First-principles data

Q: What does r2SCAN+rVV10 give for C12H8AgN3O3S (P-1, triclinic)?
A: The C24 is -1.5 GPa, the C25 is 0.6 GPa, the C26 is 3.0 GPa, the C34 is -0.8 GPa, the C35 is 6.6 GPa and the C36 is 3.1 GPa.

Task: estimate the r2SCAN+rVV10 shifted to the HSE06 gap result for Cs2Se3Sn (C2/m, monoclinic).
Answer: refractive index n (λ → ∞) 2.10, high-frequency dielectric constant 4.40, index of refraction at 589 nm 2.22, long-wavelength birefringence 0.121, optical birefringence at 589 nm 0.140 and Abbe number V_d 9.8

Q: What does r²SCAN give for Na3Cr2PuS6 (C2/m)?
A: The μ_0M is 0.54 T.

Q: What does r²SCAN give for Ag3Ba2In (Cm, monoclinic)?
A: The indium 5p occupation number per atom is 3.0 and the In 5p-band center vs. E_F (occupied states) is -1.57 eV.

Task: estimate the r²SCAN result for Co2Ni (Immm, orthorhombic).
Answer: calculated band-gap energy 0.00 eV

Task: estimate the HSE result for NaNp2O8Sc (Cmmm, orthorhombic).
Answer: calculated band-gap energy 3.13 eV

Task: estimate the r²SCAN result for Hf6FeIn2 (P-62m).
Answer: d ln M/d ln V 3.08 and bulk modulus 113 GPa

Q: What does r²SCAN give for MoCo2Rh (Amm2)?
A: The Drude plasma energy ħΩ_p is 2.70 eV, the root-mean-square Fermi velocity is 2.38 ×10⁵ m/s, the resistivity–mean free path product (ρλ) is 19.4 ×10⁻¹⁶ Ω m², the ħω_p,min is 2.30 eV, the Drude plasma energy (maximum over directions) is 3.28 eV and the resistivity–mean free path product along the best axis is 13.0 ×10⁻¹⁶ Ω m².

Q: What does r2SCAN+rVV10 shifted to the HSE06 gap give for DyNa2SbTe4 (P2/m, monoclinic)?
A: The refractive index n (λ → ∞) is 3.23, the high-frequency dielectric constant is 10.4, the index of refraction at 589 nm is 4.60, the long-wavelength birefringence is 0.386, the optical birefringence at 589 nm is 1.433 and the photon energy hν at the 1 per micron onset of direct absorption is 1.88 eV.

Task: estimate the r²SCAN result for Al4CO4 (Cmc21).
Answer: calculated direct-gap volume deformation potential a_V -5.54 eV and bulk modulus 134 GPa

Task: estimate the r²SCAN result for Ca2Sn2Zn (C2/m, monoclinic).
Answer: Im ε_inter at ħω = 0.5 eV 15, Im ε_inter at ħω = 0.75 eV 18, Im ε_inter at ħω = 1 eV 17, Im ε_inter at ħω = 1.25 eV 16, Im ε_inter at ħω = 1.5 eV 18 and Im ε_inter at ħω = 2 eV 26

Q: What does r2SCAN+rVV10 shifted to the HSE06 gap give for Ba2Se4Ti (Pnma, orthorhombic)?
A: The calculated absorption onset relative to the band gap is 0.24 eV, the photon energy hν at the 10 per micron onset of direct absorption is 2.79 eV, the coefficient of direct absorption for 589 nm light is 0.00 per μm and the ideal solar cell efficiency for a 0.5 μm thick absorber with direct absorption only is 9.9 %.

Task: estimate the HSE result for BiInIr2Nb2 (I-42d, tetragonal).
Answer: calculated band-gap energy 1.04 eV

Q: What does r²SCAN give for Sc4FeRh (C2/c)?
A: The g(E_F) is 0.80 per eV per atom.

Task: estimate the r²SCAN result for the 119Sn Mössbauer spectrum of La4Ni3Sn (Pmm2).
Answer: δ_IS (Sn, rel. to CaSnO3 or SnO2) 1.84 mm/s, quadrupole splitting ΔE_Q of Sn -0.34 mm/s, tin electric field gradient (V_zz) 3.69 ×10²¹ V/m² and Sn quadrupolar asymmetry parameter η_Q 0.85

Q: What does HSE give for Ag2ZnSiS4 (Pmn21)?
A: The calculated band-gap energy is 2.54 eV.
When Ag2ZnSiS4 (monoclinic, Pc) is measured, the band gap is 3.28 eV (direct).

Q: What does r²SCAN give for Pt2Zr (Pnma, orthorhombic)?
A: The L* is 76, the CIELAB red-green coordinate a* is 3, the b* value is 4 and the chroma in the CIE L*a*b* colour space is 5.

Task: estimate the r2SCAN+U result for F6LuU (Fm-3m, cubic).
Answer: average volume per atom 22.3 A^3/atom

Q: What does r²SCAN give for BaI6O18Zr (P-1, triclinic)?
A: The electron effective mass for density of states calculations is 2.9 m_0, the N_C (300 K) is 1.2e+20 cm⁻³, the spacing of the two lowest CBs is 0.01 eV, the effective mass of holes is 15 m_0, the valence band DOS mass is 9.8 m_0 and the effective DOS N_v (T = 300 K) is 7.7e+20 cm⁻³.

Q: What does r2SCAN+U give for LiMn2O6Sn (P1, triclinic)?
A: The oxygen 2p occupation number per atom is 5.0 and the DOS-weighted average of E − E_VBM over occupied O 2p states is -3.64 eV.

Q: What does r²SCAN give for LaPt5Sn2 (Immm, orthorhombic)?
A: The bulk resistivity times mean free path along the axis where the product is largest is 18.8 ×10⁻¹⁶ Ω m².

Q: What does HSE give for B12MgSr (P4/mmm, tetragonal)?
A: The calculated lowest direct bandgap is 0.75 eV and the calculated band gap with SOC is 0.76 eV.

Task: estimate the GW (G0W0 from r2SCAN) result for O2RbTl (R-3m, rhombohedral).
Answer: calculated lowest direct bandgap 2.26 eV, quasiparticle weight at the valence band maximum 0.72, Z(CBM) 0.79, calculated band gap with SOC 2.11 eV and calculated direct gap E_g,dir with spin-orbit coupling included 2.21 eV

Q: What does r2SCAN+rVV10 give for Hg4MgSe5 (P3m1, trigonal)?
A: The G is 12.8 GPa, the E is 35.5 GPa, the Poisson's ratio is 0.39, the ρ is 7.13 g cm⁻³, the bulk modulus is 52.2 GPa and the universal elastic anisotropy index is 0.32.